Crystal  System  Theory  Remark  As–Se distance (attacked atom to leaving atom) [Å]  As–H distance (attacked atom to the molecule's attacking atom) [Å]  H···H distance (attacking atom of the molecule to transferred atom) [Å]  r(leaving Se···transferred H) [Å]
amorphous As2Se3  reaction As-Se + H2 → As-H + H-Se of one molecule with one As-Se bond, at one 2.67 Å bond picked for a low transition state, with the attacked As bonded to 3 Se, and the leaving Se to 2 As at an angle of 108° to the bond, with the molecule beside it, before it reacts  r2SCAN+rVV10  a learned potential made the glass  2.70  2.66  0.75  3.07